Calculated properties

Pb2CdSeTe2 (I-4m2, no. 119); PBEsol (remark: doubtful); directionally averaged hole effective mass (harmonic mean): 1.116 m0
Sn3Ba4GeO12 (P1, no. 1); r2SCAN+D3(BJ)-ATM (remark: doubtful: it includes the strain energy of another functional's geometry); ΔHf: -2.36 eV atom⁻¹
intermetallic V2MoAu (P4/nmm, no. 129); MACE-MPA-0 (machine-learned potential) (remark: without LO-TO splitting); ω_max(Γ): 280 cm^-1
Na3TlI4 (Cmmm); PBEsol; average high-frequency dielectric constant: 4.096; static refractive index n(0) averaged over directions: 2.024